We ran DD-r²SCAN on an O vacancy in HfO<sub>2</sub> (hafnium oxide) [Pca2<sub>1</sub>, No. 29] (minimum-energy configuration at every charge state) (remark: the supercell may bias an open shell's anisotropy; not checked against measurements) and found that its slope of the formation energy with tensile biaxial strain in the (001) plane (charge +1, Fermi level at the valence band top) is 43 meV/% and its slope of the formation energy with tensile strain under uniaxial stress along [100] (charge +1, Fermi level at the valence band top) is -2 meV/%.